formula & symmetry & system & theory & result \\
\hline
ZnIn4P4S & R3m & interstitial Li & the study of a defect (r2SCAN, against HSE06's band edges) & ΔH_f of the defect at E_F = E_VBM + E_g/2 in its most favorable growth limit 0.12 eV; ΔE_f of the interstitial (E_F at mid-gap, μ of the pure element) -1.16 eV \\
α-SrSiO3 & C2/c & interstitial Na & the study of a defect (r2SCAN, against HSE06's band edges) & ΔH_f of the defect at E_F = E_VBM + E_g/2 in its most favorable growth limit -0.71 eV; ΔE_f of the interstitial (E_F at mid-gap, μ of the pure element) -1.15 eV \\
trigonal strontium bismuth selenide (Sr₂Bi₂Se₅) & P3̄m1, #164 & N at an interstitial site & the study of a defect (r2SCAN+rVV10, against HSE06's band edges) & ΔH_f of the defect at E_F = E_VBM + E_g/2 in its most favorable growth limit 3.60 eV; ΔE_f of the interstitial (E_F at mid-gap, μ of the pure element) 2.57 eV \\
orthorhombic Mg₂SnGeN₄ & Pmn2₁, #31 & H at an interstitial site & the study of a defect (r2SCAN, against HSE06's band edges) & ΔH_f of the defect at E_F = E_VBM + E_g/2 in its most favorable growth limit 0.58 eV \\
dehydroxylated pyrophyllite (Al2Si4O11) & P-1 & Cr on Si's site & the study of a defect (r2SCAN+rVV10, against HSE06's band edges) & ΔH_f of the defect at E_F = E_VBM + E_g/2 in its most favorable growth limit 1.20 eV \\
trigonal ordered Mg₀.₈Cd₀.₂Te & P3m1, #156 & Tl replacing Mg & the study of a defect (r2SCAN+rVV10, against HSE06's band edges, with one trapped carrier's self-interaction removed) & ΔH_f of the defect at E_F = E_VBM + E_g/2 in its most favorable growth limit 0.77 eV \\
monoclinic tin tantalum oxide (SnTa₂O₆) & C2/c, #15 & Sn-on-Ta antisite & the study of a defect (r2SCAN, against HSE06's band edges, with one trapped carrier's self-interaction removed) & ΔH_f of the defect at E_F = E_VBM + E_g/2 in its most favorable growth limit 0.39 eV; formation energy of the defect on its preferred site (Fermi level at midgap, most favourable chemical potentials) 0.39 eV \\
Cu2In2SeS3 & C2 & interstitial Br & the study of a defect (r2SCAN, against HSE06's band edges) & ΔH_f of the defect at E_F = E_VBM + E_g/2 in its most favorable growth limit 3.44 eV; ΔE_f of the interstitial (E_F at mid-gap, μ of the pure element) 2.36 eV \\
orthorhombic perovskite BaTiO₃ & - & N at an interstitial site & the study of a defect (r2SCAN, against HSE06's band edges) & ΔH_f of the defect at E_F = E_VBM + E_g/2 in its most favorable growth limit 5.79 eV; ΔE_f of the interstitial (E_F at mid-gap, μ of the pure element) 4.76 eV \\
rhombohedral aluminum sulfide (AlS) & R3m, #160 & Cl at an interstitial site & the study of a defect (r2SCAN+rVV10, against HSE06's band edges) & ΔH_f of the defect at E_F = E_VBM + E_g/2 in its most favorable growth limit 0.82 eV; ΔE_f of the interstitial (E_F at mid-gap, μ of the pure element) -1.65 eV \\
rhombohedral ordered ZnTe₀.₅Se₀.₅ & R3m, #160 & Cu replacing Zn & the study of a defect (r2SCAN+rVV10, against HSE06's band edges, with one trapped carrier's self-interaction removed) & ΔH_f of the defect at E_F = E_VBM + E_g/2 in its most favorable growth limit 0.11 eV; formation energy of the defect on its preferred site (Fermi level at midgap, most favourable chemical potentials) 0.11 eV \\
Si(CN2)2 & Pn-3m & interstitial O & the study of a defect (r2SCAN, against HSE06's band edges) & ΔH_f of the defect at E_F = E_VBM + E_g/2 in its most favorable growth limit 3.46 eV; ΔE_f of the interstitial (E_F at mid-gap, μ of the pure element) 0.29 eV \\
Cu2MgSnTe4 & I-42m & interstitial Cl & the study of a defect (r2SCAN+rVV10, against HSE06's band edges) & ΔH_f of the defect at E_F = E_VBM + E_g/2 in its most favorable growth limit 2.60 eV; ΔE_f of the interstitial (E_F at mid-gap, μ of the pure element) 0.24 eV \\
Mg3BN3 & P63/mmc & interstitial As & the study of a defect (r2SCAN, against HSE06's band edges) & ΔH_f of the defect at E_F = E_VBM + E_g/2 in its most favorable growth limit 4.77 eV; ΔE_f of the interstitial (E_F at mid-gap, μ of the pure element) 3.89 eV \\
zinc-blende BP & - & B-site vacancy & the study of a defect (r2SCAN+rVV10, against HSE06's band edges) & ΔH_f of the defect at E_F = E_VBM + E_g/2 in its most favorable growth limit 3.46 eV \\
cubic RuO₄ & - & Cr replacing Ru & the study of a defect (r2SCAN+rVV10, against HSE06's band edges) & ΔH_f of the defect at E_F = E_VBM + E_g/2 in its most favorable growth limit 1.39 eV \\
orthorhombic Ag₃SbS₄ & Pmn2₁, #31 & P replacing S & the study of a defect (r2SCAN, against HSE06's band edges) & ΔH_f of the defect at E_F = E_VBM + E_g/2 in its most favorable growth limit 3.05 eV \\
orthorhombic Ag₃AsS₄ & Pmn2₁, #31 & P replacing S & the study of a defect (r2SCAN, against HSE06's band edges) & ΔH_f of the defect at E_F = E_VBM + E_g/2 in its most favorable growth limit 2.13 eV \\
monoclinic Cd₃Se₂S & Cc, #9 & Cl at an interstitial site & the study of a defect (r2SCAN+rVV10, against HSE06's band edges) & ΔH_f of the defect at E_F = E_VBM + E_g/2 in its most favorable growth limit 1.79 eV; ΔE_f of the interstitial (E_F at mid-gap, μ of the pure element) 0.37 eV \\
tetragonal ordered Cd₀.₅Zn₀.₅Te & I4̄2d, #122 & Te-site vacancy & the study of a defect (r2SCAN+rVV10, against HSE06's band edges) & ΔH_f of the defect at E_F = E_VBM + E_g/2 in its most favorable growth limit 1.84 eV \\
triclinic ordered Hf₀.₅Ti₀.₅O₂ & P1̄, #2 & Si at an interstitial site & the study of a defect (r2SCAN, against HSE06's band edges, with one trapped carrier's self-interaction removed) & ΔH_f of the defect at E_F = E_VBM + E_g/2 in its most favorable growth limit -1.49 eV; ΔE_f of the interstitial (E_F at mid-gap, μ of the pure element) -2.79 eV \\
monoclinic SiO₂ & Cm, #8 & As replacing Si & the study of a defect (r2SCAN, against HSE06's band edges) & ΔH_f of the defect at E_F = E_VBM + E_g/2 in its most favorable growth limit 1.81 eV \\
tetragonal ordered Mg₀.₅Zn₀.₅Te & P4̄m2, #115 & Si replacing Te & the study of a defect (r2SCAN+rVV10, against HSE06's band edges) & ΔH_f of the defect at E_F = E_VBM + E_g/2 in its most favorable growth limit 2.49 eV \\
BiTaO4 & Pnna & Zr on Ta's site & the study of a defect (r2SCAN, against HSE06's band edges) & ΔH_f of the defect at E_F = E_VBM + E_g/2 in its most favorable growth limit 0.18 eV \\